First-principles data

With r2SCAN, we obtain for a Zn atom (bonded to 5 O; 2.56 Å from the defect) at interstitial H (charge +1; as a hydroxyl; nearest metals Zn at 2.3 Å, In at 2.5 Å, Zn at 2.6 Å, Ga at 2.6 Å and Zn at 2.8 Å) in amorphous form of InGaZnO<sub>4</sub> (remark: such values missed their lab check; a learned potential made the glass) a ⁶⁷Zn NQCC (C_Q) of -12.7 MHz and a η<sub>Q</sub> of 0.72.